- Ba3Sn2O7 (#65), +2% biaxial strain parallel to (001): r2SCAN+D3(BJ) average high-frequency dielectric constant 4.040, static refractive index n(0) averaged over directions 2.010
- Cu4TiTe4 (#121), at 2 GPa: DFT-PBEsol (remark: doubtful) average high-frequency dielectric constant 14.06, static refractive index n(0) averaged over directions 3.750
- Sr2LaNbO6 (#12), lattice parameters set to Ba2LaNbO6 values: DFT-PBEsol average high-frequency dielectric constant 4.696, static refractive index n(0) averaged over directions 2.167
- CaS3 (calcium trisulfide) (#41), (001) plane strained biaxially by -2.25%, remaining dimensions unchanged: DFT-PBEsol (remark: doubtful) average high-frequency dielectric constant 7.332, static refractive index n(0) averaged over directions 2.708
- GaAl6As7 (#160): DFT-PBEsol (remark: doubtful) average high-frequency dielectric constant 10.05, mean phonon thermal conductivity κ_ph at a temperature of 300 K 40.25 W/m·K, phonon thermal conductivity perpendicular to the c-axis at 300 K 44.71 W/m·K, phonon thermal conductivity along the c-axis at 300 K 31.34 W/m·K, κ_l,avg (300 K, no isotope scattering) 40.44 W/m·K, static refractive index n(0) averaged over directions 3.171
- NaAlPH (#186), at 10 GPa: AM05 average high-frequency dielectric constant 6.313, static refractive index n(0) averaged over directions 2.513, birefringence Δn (n_e − n_o) -0.363
- SrCdO2 (#62), lattice parameters set to SrZnO2 values: DFT-PBEsol (remark: doubtful) average high-frequency dielectric constant 5.069, static refractive index n(0) averaged over directions 2.252
- Fr2Rb4IBr5 (#12): DFT-PBEsol average high-frequency dielectric constant 2.711, static refractive index n(0) averaged over directions 1.646